Compound	Space group	System	Method	Remark	Result
CaAgSb	Pnma	Sn on Sb's site, in the growth that favours it most	r²SCAN with HSE06 band edges	-	formation energy with Fermi level at valence band top (charge 0) 0.11 eV; formation energy with Fermi level at valence band top (charge -1) 0.11 eV
wollastonite (CaSiO3)	P-1	O vacancy defect, Wyckoff 2i, x = 0.24, y = 0.63, z = 0.52, growth conditions giving the defect its lowest formation energy	r²SCAN with HSE06 band edges	-	formation energy with Fermi level at valence band top (charge +2) -5.08 eV; formation energy with Fermi level at valence band top (charge +1) -1.49 eV; formation energy with Fermi level at valence band top (charge 0) 1.30 eV; formation energy with Fermi level at valence band top (charge -1) 7.75 eV; formation energy with Fermi level at valence band top (charge -2) 14.91 eV
SrHg2O2Cl2	P21/c	Hg vacancy, site 4e at 0.4 0.67 0.37, in equilibrium with the phases into which the crystal would decompose	r²SCAN with HSE06 band edges	-	formation energy with Fermi level at valence band top (charge +2) 1.18 eV; formation energy with Fermi level at valence band top (charge +1) 2.01 eV; formation energy with Fermi level at valence band top (charge -1) 4.18 eV; formation energy with Fermi level at valence band top (charge -2) 6.08 eV
sillenite Bi12SiO20	-	substitutional Cl impurity at the O site, growth environment most conducive to this defect, lattice site 8c (0.2, 0.2, 0.2)	r²SCAN with HSE06 band edges	further charges may be stable	formation energy with Fermi level at valence band top (charge +1) -0.68 eV
triclinic TeSe	P1	Te vacancy defect, at (0, 0, 0) on Wyckoff site 1a, growth optimized to form this defect	r²SCAN+rVV10 with HSE06 band edges	further charges may be stable	formation energy with Fermi level at valence band top (charge +2) 1.11 eV; formation energy with Fermi level at valence band top (charge +1) 1.42 eV; formation energy with Fermi level at valence band top (charge 0) 1.31 eV; formation energy with Fermi level at valence band top (charge -1) 1.64 eV; formation energy with Fermi level at valence band top (charge -2) 1.78 eV
cubic AlRhFeTi	F-43m	substitutional C impurity at the Al site, growth conditions most conducive to defect formation	r²SCAN with HSE06 band edges	further charges may be stable	formation energy with Fermi level at valence band top (charge +1) 5.45 eV
half-Heusler SnCoTa	-	substitutional Sb impurity at the Sn site, growth conditions most conducive to defect formation	r²SCAN with HSE06 band edges	further charges may be stable	formation energy with Fermi level at valence band top (charge +1) -1.28 eV; formation energy with Fermi level at valence band top (charge 0) 0.23 eV
BeP2	C2/c	C on P's site, site 8f at 0.17 0.06 0.92, in the growth that favours it most	r²SCAN with HSE06 band edges	-	formation energy with Fermi level at valence band top (charge 0) 2.24 eV; formation energy with Fermi level at valence band top (charge -1) 2.46 eV
Na3SbO3	I-43m	C on O's site, in the growth that favours it most	r²SCAN with HSE06 band edges	-	formation energy with Fermi level at valence band top (charge -2) 11.11 eV
orthorhombic NiMg2Na2H6	Pnma	H vacancy defect, Wyckoff position 8d at (0.22, 0.48, 0.87), chemical potentials set by the host's decomposition phases	r²SCAN with HSE06 band edges	-	formation energy with Fermi level at valence band top (charge +1) -0.20 eV; formation energy with Fermi level at valence band top (charge 0) 0.78 eV; formation energy with Fermi level at valence band top (charge -1) 2.41 eV
Ba3(PO4)2	R-3m	interstitial H, in the growth that favours it most	r²SCAN with HSE06 band edges	-	formation energy with Fermi level at valence band top (charge +1) -2.08 eV; formation energy with Fermi level at valence band top (charge 0) 3.57 eV; formation energy with Fermi level at valence band top (charge -1) 7.42 eV
orthorhombic Sc2PdBaSe4	Cmcm	Se vacancy defect, growth environment most conducive to this defect, lattice site 4c (0, 0.45, 0.25)	r²SCAN with HSE06 band edges	-	formation energy with Fermi level at valence band top (charge +1) 0.97 eV; formation energy with Fermi level at valence band top (charge 0) 0.78 eV
nowackiite (Zn3Cu6As4S12)	-	Cu vacancy defect, Wyckoff site 9b, x = 0.04, y = 0.59, z = 0, growth conditions minimizing the defect formation energy	r²SCAN with HSE06 band edges	-	formation energy with Fermi level at valence band top (charge 0) 0.72 eV; formation energy with Fermi level at valence band top (charge -1) 0.79 eV
tetragonal Sn2ZnBeAs4	I-4	Sn vacancy defect, Wyckoff site 2b, x = 0, y = 0, z = 0.5, growth conditions minimizing the defect formation energy	r²SCAN with HSE06 band edges	further charges may be stable	formation energy with Fermi level at valence band top (charge +2) 2.03 eV; formation energy with Fermi level at valence band top (charge +1) 1.85 eV; formation energy with Fermi level at valence band top (charge 0) 1.81 eV; formation energy with Fermi level at valence band top (charge -1) 3.25 eV; formation energy with Fermi level at valence band top (charge -2) 4.43 eV; formation energy with Fermi level at valence band top (charge -3) 5.29 eV
triclinic GaLu5S9	P-1	Ga vacancy defect, growth conditions most conducive to defect formation	r²SCAN with HSE06 band edges	further charges may be stable	formation energy with Fermi level at valence band top (charge +3) 0.74 eV; formation energy with Fermi level at valence band top (charge +2) 0.83 eV; formation energy with Fermi level at valence band top (charge +1) 1.34 eV; formation energy with Fermi level at valence band top (charge 0) 2.69 eV; formation energy with Fermi level at valence band top (charge -1) 3.87 eV; formation energy with Fermi level at valence band top (charge -2) 5.80 eV
cubic ordered Sr0.25Ca0.75O	Pm-3m	O vacancy defect, Wyckoff position 3d (0.5, 0, 0), growth conditions most favorable for the defect	r²SCAN with HSE06 band edges	further charges may be stable	formation energy with Fermi level at valence band top (charge +2) -4.82 eV; formation energy with Fermi level at valence band top (charge +1) -2.72 eV; formation energy with Fermi level at valence band top (charge 0) 1.13 eV
pseudowollastonite-type YSiO2N	C2/c	O vacancy defect, at (0.14, 0.15, 0.2), Wyckoff 8f, defect E_form minimized over allowed chemical potentials	r²SCAN with HSE06 band edges	further charges may be stable; By its imaginary polar vibration the perfect crystal would distort at 0 K, and these numbers are for the undistorted form	formation energy with Fermi level at valence band top (charge +2) -4.27 eV; formation energy with Fermi level at valence band top (charge +1) -1.76 eV; formation energy with Fermi level at valence band top (charge 0) 1.06 eV
orthorhombic SiSeS	Cmmm	substitutional N impurity at the Se site, growth conditions most conducive to defect formation	r²SCAN+rVV10 with HSE06 band edges	further charges may be stable	formation energy with Fermi level at valence band top (charge 0) 2.50 eV; formation energy with Fermi level at valence band top (charge -1) 3.53 eV
CuGaSeS	I212121	N on Se's site, in the growth that favours it most	r²SCAN with HSE06 band edges	-	formation energy with Fermi level at valence band top (charge 0) 2.61 eV; formation energy with Fermi level at valence band top (charge -1) 2.67 eV
CaGaO(BO3)	Ccc2	La on Ca's site, in the growth that favours it most	r²SCAN with HSE06 band edges	-	formation energy with Fermi level at valence band top (charge +1) -3.15 eV; formation energy with Fermi level at valence band top (charge -1) 6.76 eV
orthorhombic Ga2S3	Imm2	substitutional P impurity at the S site, Wyckoff position 4d (0, 0.33, 0.24), growth conditions most favorable for the defect	r²SCAN with HSE06 band edges	further charges may be stable	formation energy with Fermi level at valence band top (charge 0) 1.36 eV; formation energy with Fermi level at valence band top (charge -1) 1.87 eV
Pb3O4	P42/mbc	Cl on O's site, site 8h at 0.09 0.63 0, in equilibrium with the phases into which the crystal would decompose	r²SCAN with HSE06 band edges	-	formation energy with Fermi level at valence band top (charge +1) 0.27 eV; formation energy with Fermi level at valence band top (charge -1) 3.85 eV
monoclinic InAsSe3	C2/m	substitutional N impurity at the Se site, Wyckoff 4i, x = 0.43, y = 0, z = 0.81, growth conditions giving the defect its lowest formation energy	r²SCAN+rVV10 with HSE06 band edges	further charges may be stable	formation energy with Fermi level at valence band top (charge +3) 2.83 eV; formation energy with Fermi level at valence band top (charge +2) 2.45 eV; formation energy with Fermi level at valence band top (charge +1) 2.61 eV; formation energy with Fermi level at valence band top (charge 0) 2.73 eV; formation energy with Fermi level at valence band top (charge -1) 3.05 eV
monoclinic Pb2SO4F2	C2/c	substitutional La impurity at the Pb site, growth conditions most conducive to defect formation	r²SCAN with HSE06 band edges	further charges may be stable	formation energy with Fermi level at valence band top (charge +1) -2.05 eV